First-principles data

crystal; system; theory; shortest nonbonded distance from adsorbate H to surface Si [Å]
SiH2(NEt2)2 adsorbed on Si(110), with one H on each top Si atom; adsorbed without dissociation, 0.60/nm²; r²SCAN+rVV10; 3.19